## Ag4CuAl2F12 [P-1], (001) surface, slab: large
the study of adsorption in HSE06 (starting from r2SCAN+rVV10's structures) results
ΔE_ads(CO) at the HSE06 level: -0.57 eV

## Ag2AlF5 (0 0 1) [Immm], slab: large
the study of adsorption in HSE06 (starting from r2SCAN+rVV10's structures) results
ΔE_ads(CO) at the HSE06 level: -0.38 eV

## La2Se3 (1 0 0) [Pnma], slab: large
the study of adsorption in HSE06 (starting from r2SCAN+rVV10's structures) results
ΔE_ads(CO) at the HSE06 level: -0.33 eV

## β-Hg2MoO4 (1 0 2) [P21/c]
the study of adsorption in HSE06 (starting from r2SCAN+rVV10's structures) results
ΔE_ads(CO) at the HSE06 level: -0.06 eV

## Li8Th3HfTe12 (0 0 1) [C2], slab: large
the study of adsorption in HSE06 (starting from r2SCAN's structures) results
ΔE_ads(CO) at the HSE06 level: -0.76 eV